Calculated properties

| Formula | Case | Theory | Remark | Result |
|---|---|---|---|---|
| alpha-cristobalite SiO2 (101) surface, single silanol coverage 4.9 /nm² | reaction O-Si(nPr)Cl2* + H2O + H2O → O-Si(nPr)Cl(OH)* + HCl + H2O (co-reactant's ligand exchange; following O-H* + Si(nPr)Cl3 → O-Si(nPr)Cl2* + HCl; the grafted Si is bonded to one O of the surface), surface cell area 1.63 nm² | r2SCAN+rVV10 | not checked against measurements | co-adsorption energy of both molecules before reaction (negative if bound) -1.27 eV; reaction energy (from the separated reactants to the separated products) -0.25 eV; reaction energy (from the separated reactants to the separated products, at the best site found) -0.37 eV; reaction energy (from the separated reactants to the adsorbed products, before desorption) -1.12 eV; desorption energy of both gaseous products 0.88 eV |
| Si(100)-(2×1):H with one H on each dimer atom | etch step (*Si)2(*SiH)SiF + HF(g) + HF(g) → (*Si)(*SiH)SiF2 + *SiH + HF(g) (HF breaking the Si-Si back bond, with a second HF as the proton's relay), surface unit cell of 1.18 nm² | RPBE//r2SCAN+rVV10 | not checked against measurements | co-adsorption energy of both molecules before reaction (negative if bound) -0.21 eV; reaction energy (from the separated reactants to the separated products) -0.33 eV; reaction energy (from the separated reactants to the adsorbed products, before desorption) -0.35 eV; desorption energy of the gaseous product 0.02 eV |
| (0001) surface of β-Si3N4 covered by 6.0 NH2 and 6.0 NH per nm² | reaction N-Hf(NEtMe)3* + NH3 + NH3 → N-Hf(NH2)(NEtMe)2* + HNEtMe + NH3 (co-reactant's ligand exchange; following N-H* + Hf(NEtMe)4 → N-Hf(NEtMe)3* + HNEtMe; the grafted Hf is bonded to one NH and one NH2 of the surface), surface cell area 1.50 nm² | HSE06-D3(BJ)//r2SCAN+rVV10 | not checked against measurements | co-adsorption energy of both molecules before reaction (negative if bound) -0.89 eV; reaction energy (from the separated reactants to the separated products) 0.23 eV; reaction energy (from the separated reactants to the separated products, at the best site found) -0.13 eV; reaction energy (from the separated reactants to the adsorbed products, before desorption) -0.46 eV; desorption energy of both gaseous products 0.69 eV |
| Ge(110) with a single hydrogen atom chemisorbed on each first-layer germanium atom | etch step (*Ge)(*GeH)2GeH + HF(g) + H2O(g) → (*Ge)(*GeH)2GeF + H2(g) + H2O(g) (HF replacing H, with H2O as the proton's relay), 1.36 nm² supercell | HSE06-D3(BJ)//r2SCAN+rVV10 | not checked against measurements | co-adsorption energy of both molecules before reaction (negative if bound) -0.65 eV; reaction energy (from the separated reactants to the separated products) -0.23 eV; reaction energy (from the separated reactants to the adsorbed products, before desorption) -0.59 eV; desorption energy of both gaseous products 0.35 eV |
| Si0.5Ge0.5(100)-(2×1), with one H on each dimer atom | etch step (*Ge)2Ge(OH)2 + H2O(g) + H2O(g) → (*Ge)Ge(OH)3 + *GeH + H2O(g) (H2O breaking the Ge-Ge back bond, with a second H2O as the proton's relay; once the site has reacted with 1 H2O), 1.22 nm² cell | ωB97M-V//r2SCAN+rVV10 with a CCSD(T) cluster correction | not checked against measurements; one random arrangement of the alloy | co-adsorption energy of both molecules before reaction (negative if bound) -1.01 eV; reaction energy (from the separated reactants to the separated products) 0.33 eV; reaction energy (from the separated reactants to the adsorbed products, before desorption) -0.16 eV; desorption energy of the gaseous product 0.49 eV |